Within r2SCAN meta-GGA, β-PbO2 (P42/mnm) (at 600 K) is found to have a lattice thermal conductivity of 5.8 W/(m K), an isotopically pure lattice thermal conductivity of 5.8 W/(m K), a lattice thermal conductivity in 100 nm grains of 4.7 W/(m K), a lattice thermal diffusivity of 2.1 mm²/s, an isochoric heat capacity of 2.78 MJ/(m³ K) and a heat capacity weighted anharmonic linewidth percent of frequency of 4.8.
Tm2CdS4 (Fd-3m) (calculated at 300 K) was studied in r2SCAN meta-GGA, where its frequency below which heat is carried in 100 nm grains (50%) equals 46 cm-1 and its frequency below which heat is carried in 100 nm grains (90%) equals 115 cm-1.
Holes in SrY2S4 (Cmcm) was studied in HSE06 + SOC, where its Seebeck coefficient at 600 K (doping 1e+18 per cm³) equals 632 μV/K, its Seebeck coefficient at 600 K (doping 1e+19 per cm³) equals 435 μV/K, its Seebeck coefficient at 600 K (doping 1e+20 per cm³) equals 246 μV/K and its Seebeck coefficient at 600 K (doping 1e+21 per cm³) equals 99 μV/K.
Within r²SCAN+rVV10, monoclinic silicon arsenide (calculated at 300 K) is found to have a lattice thermal conductivity (a) of 7.2 W/(m K), a lattice thermal conductivity (b) of 56 W/(m K) and a lattice thermal conductivity (c) of 10 W/(m K).
ThReB4 (Cmmm) was studied in HSE06 + SOC, where its undoped Seebeck coefficient (300 K) equals -4 μV/K, its undoped Seebeck coefficient (600 K) equals -8 μV/K and its undoped Seebeck coefficient (900 K) equals -11 μV/K.
Within r²SCAN + SOC, p-type conduction in TeSe4 (Cc) (remark: The undoped crystal's own electrons and holes change the coefficient by 10 μV/K or more up to 10¹⁸ per cm³ at 600 K and up to 10¹⁹ at 900 K, and the second set's often at heavier doping and lower temperature too. Those values hang on the gap, and on giving electrons and holes the same relaxation time. r2SCAN usually makes a gap too narrow. HSE06 gives these bands a gap of 1.09 eV) is found to have a Seebeck coefficient at 300 K (doping 1e+18 per cm³) of 560 μV/K, a Seebeck coefficient at 300 K (doping 1e+19 per cm³) of 363 μV/K, a Seebeck coefficient at 300 K (doping 1e+20 per cm³) of 173 μV/K and a Seebeck coefficient at 300 K (doping 1e+21 per cm³) of 30 μV/K.
Within HSE06 + SOC, holes in AgZn2AlS4 (I-42m) is found to have a Seebeck coefficient at 900 K (doping 1e+18 per cm³) of 831 μV/K, a Seebeck coefficient at 900 K (doping 1e+19 per cm³) of 633 μV/K, a Seebeck coefficient at 900 K (doping 1e+20 per cm³) of 435 μV/K and a Seebeck coefficient at 900 K (doping 1e+21 per cm³) of 242 μV/K.
Electrons as charge carriers in spinel Y2MgS4 (Fd-3m) was studied in HSE06 + SOC, where its Seebeck coefficient at 600 K (doping 1e+18 per cm³) equals -477 μV/K, its Seebeck coefficient at 600 K (doping 1e+19 per cm³) equals -282 μV/K and its Seebeck coefficient at 600 K (doping 1e+20 per cm³) equals -115 μV/K.